Task: estimate the LAK on r2SCAN geometries result for an O atom (bonded to 2 In, 1 Ga and 1 Zn; 3.94 Å from the defect) at an O vacancy holding one H (charge -1; as H on metal; the missing O was bonded to 2 In and 1 Zn; nearest metals In at 2.0 Å, In at 2.1 Å, Zn at 2.7 Å, Zn at 3.5 Å and In at 3.6 Å) in amorphous InGaZnO4 of low density (5.53 g/cm³) (remark: such values missed their lab check; a learned potential made the glass; it may ionize in a larger cell; metals trap two of the electrons, and in HSE06 such forms are almost never as stable as charge +1; the sign means little, as η is near 1).
Answer: ¹⁷O C_Q 2.68 MHz